DFT results

Formula; Symmetry; Theory; Energy of mixing ΔE_mix (reference states: In4NP3 and Al4NP3, both in space group Cm) [meV atom⁻¹]
monoclinic Al2In2NP3; Cm; SOGGA; 45.10